Calculated properties

formula & symmetry & system & theory & remark & result & lab value \\
\hline
monoclinic In$_5$P$_3$AsSb & Cm, #8 & +0.75% biaxial strain in the (001) plane & DFT-r2SCAN & - & lattice constant a 14.34 Å; lattice constant b 4.328 Å; lattice constant c 10.52 Å; density 5.083 g/cm³; mean distance to the nearest neighbour 2.602 Å; shortest distance from In to its first shell of neighbours 2.566 Å & - \\
orthorhombic ZrNiSi & Pnma, #62 & - & PET-OMAD-S (machine-learned potential) & - & shear modulus (Hill average) 94.67 GPa; Young's modulus (Hill average) 237.3 GPa; Poisson's ratio (Hill average) 0.253; longitudinal speed of sound in a polycrystal 6.513 km/s; transverse speed of sound in a polycrystal 3.744 km/s; elastic Debye temperature 506.6 K & - \\
hexagonal LaNi$_3$Cu$_2$ & P6/mmm, #191 & - & HISS+SOC & - & calculated band gap 0.00 eV & band gap 0 eV (Haucke compound, a metal, no gap) \\
rhombohedral TiSnPtS$_6$ & R3, #146 & +1.2% biaxial strain in the (0001) plane & rVV10 & doubtful: the cells may differ in a second way, such as a distortion that only some of them made, so their differences needn't come from the stated change & energy relative to the unstrained cell 2.610 meV/atom & - \\
orthorhombic In$_3$B$_2$As$_5$ & Imm2, #44 & - & PET-OMat-S+D3(BJ) (machine-learned potential) & - & energy of formation 0.09 eV per atom & - \\
rhombohedral ZrTeHBr & R3m, #160 & - & rev-vdW-DF2 & without LO-TO splitting & top optical phonon 1055 cm⁻¹ & - \\
tetragonal VTa$_2$W$_3$ & P4/mmm, #123 & - & DFT-r2SCAN & - & resistivity at 300 K 8.9 μΩ cm & - \\
trigonal PtB (platinum monoboride) & P$\bar{3}$m1, #164 & - & DFT-PBEsol & without LO-TO splitting & top optical phonon 676 cm⁻¹ & - \\
Mg2VO4 & C2/m & - & DFT-HSE06 & - & energy of formation -2.65 eV per atom & - \\
tetragonal Ti$_4$AuCu & P4/mmm, #123 & - & DFT-r2SCAN & - & density of states within about 0.2 eV of the Fermi level 0.503 states/eV per atom; Drude plasma energy (mean over directions) 3.147 eV; Drude plasma energy (in the basal plane) 3.437 eV; Drude plasma energy (along c) 2.467 eV; resistivity times mean free path, ρλ (mean over directions) 19.80 10⁻¹⁶ Ω m²; resistivity times mean free path, ρλ (in the basal plane) 16.55 10⁻¹⁶ Ω m² & - \\
cubic ordered Mg$_{0.25}$Zn$_{0.75}$O & P$\bar{4}$3m, #215 & - & PET-MAD-S 1.6+D3(BJ) (machine-learned potential) & - & volume 11.7 Å³ per atom & - \\
α-rubidium telluride & Pnma, #62 & - & DFT (LDA) & - & volume 41.2 Å³ per atom & - \\
P2Se5 & Fdd2 & - & MS0 & doubtful & hole mass (harmonic mean over directions) 1.699 m_e & - \\
trigonal HgMg$_5$S$_3$Se$_3$ & P3m1, #156 & - & DFT-PBEsol & - & hole mass (harmonic mean over directions) 0.423 m_e; shear modulus (Hill average) 15.92 GPa; Young's modulus (Hill average) 43.37 GPa; elastic constant C11 80.01 GPa; elastic constant C12 42.07 GPa & - \\
tetragonal In$_2$Pd$_3$Zn & P4/mmm, #123 & - & DFT-PBEsol & - & resistivity times mean free path, ρλ (in the basal plane) 8.909 10⁻¹⁶ Ω m²; resistivity times mean free path, ρλ (along c) 12.05 10⁻¹⁶ Ω m²; Poisson's ratio (Hill average) 0.386 & - \\
Ti3W5 & C2 & - & DFT-PBEsol & - & resistivity at 300 K 19.0 μΩ cm & - \\
tetragonal Cd$_2$AgAu$_5$ & I4/mmm, #139 & - & DFT-r2SCAN & - & energy of formation -0.15 eV per atom & - \\
tetragonal ordered InAs$_{0.8}$Sb$_{0.2}$ & I$\bar{4}$, #82 & - & GFN1-xTB (tight binding) & - & elastic constant C44 16.39 GPa; Poisson's ratio (Hill average) 0.389; Vickers hardness (empirical estimate) 1.784 GPa; longitudinal speed of sound in a polycrystal 3.389 km/s; transverse speed of sound in a polycrystal 1.446 km/s; elastic Debye temperature 157.9 K & - \\
cubic Sc$_3$TaO & Pm$\bar{3}$m, #221 & - & DFT-PBEsol & - & lowest optical phonon at the zone centre (negative if imaginary) 118.3 cm⁻¹; electron-phonon coupling constant λ 0.678; electrons' mean free path at 300 K 2.105 nm & - \\
3R-tungsten disulfide & R3m, #160 & +1.2% uniaxial strain along [11-20] & DFT (LDA) & - & energy relative to the unstrained cell 1.836 meV/atom; uniaxial stress, positive in tension 2.857 GPa & - \\
Cd2MgS2Te & P3m1 & - & PBEsol+D3 & - & bulk modulus 54 GPa & - \\
monoclinic Zr$_2$CoSi$_2$ & C2/m, #12 & - & PET-OMat-S (machine-learned potential) & - & lowest optical phonon at the zone centre (negative if imaginary) 126.3 cm⁻¹ & - \\
tetragonal Sc$_2$RuSn & P4/mmm, #123 & - & RPA@r2SCAN & doubtful: it includes the strain energy of another functional's geometry & energy of formation -0.61 eV per atom & - \\
hexagonal AgCuAl$_2$O$_4$ & P$\bar{6}$m2, #187 & - & vdW-DF-cx & - & calculated smallest direct gap 1.995 eV & - \\
tetragonal TaNbWMo & I4/mmm, #139 & -0.5% biaxial strain in the (001) plane & DFT-r2SCAN & - & lattice constant a 4.532 Å; lattice constant c 12.95 Å; density 13.82 g/cm³; mean distance to the nearest neighbour 2.780 Å; shortest distance from W to its first shell of neighbours 2.784 Å; longest distance from W to its first shell of neighbours 2.795 Å & unstrained TaNbWMo (bcc, Im-3m): density 13.75 g/cm³ (as-cast, near-equiatomic) \\
Hf5TiS6 & P-62m & - & r2SCAN-L & - & density of states within about 0.4 eV of the Fermi level 0.147 states/eV per atom & - \\
tetragonal AsVO$_4$ & I4$_1$/amd, #141 & - & PET-OMAD-S (machine-learned potential) & - & lowest optical phonon at the zone centre (negative if imaginary) -228.8 cm⁻¹ & - \\
SrSeO4 & I41/a & -2.25% biaxial strain in the (001) plane & PET-MAD-S 1.6 (machine-learned potential) & - & energy relative to the unstrained cell 7.286 meV/atom; mean in-plane stress, positive in tension -3.900 GPa & - \\
rhombohedral ordered AlP$_{0.75}$Sb$_{0.25}$ & R3m, #160 & - & PET-MAD-S 1.6 (machine-learned potential) & - & mean lattice thermal conductivity at 300 K 30.29 W/(m K); lattice thermal conductivity across the c axis at 300 K 39.86 W/(m K); lattice thermal conductivity along the c axis at 300 K 11.16 W/(m K); mean lattice thermal conductivity at 300 K with a single isotope of each element 30.52 W/(m K) & - \\
monoclinic Cd$_3$Sc$_3$As$_3$SeS$_2$ & Cm, #8 & - & SevenNet-l3i5 (machine-learned potential) & - & energy of formation -0.79 eV per atom & - \\
monoclinic CdSnGeZnO$_4$ & Pm, #6 & - & DFT-PBEsol & - & lowest optical phonon at the zone centre (negative if imaginary) 62.28 cm⁻¹ & - \\
cubic Zr$_2$MoAu & Fm$\bar{3}$m, #225 & +3% biaxial strain in the (001) plane, other dimensions held & EAM (force field) & - & lowest optical phonon at the zone centre (negative if imaginary) 83.00 cm⁻¹ & - \\